DFT results

Task: estimate the PBEsol ΔSCF on r²SCAN+rVV10 geometries result for a surface Cu atom (bonded to 8 Cu, and to N of the adsorbate; 0.1 Å above the adsorbate-free surface's top heavy atom) beside reacted N2O (split into N2 (on Cu) and O (on Cu)) on Cu(100) (clean surface) (coverage = 0.99/nm2) (remark: other products may be lower).
Answer: binding energy of the Cu 2p3/2 photoemission line (zero at the Fermi level, calibrated using one measured line) 932.83 eV and binding energy offset of the copper 2p3/2 photoemission peak from the substrate's own peak 0.02 eV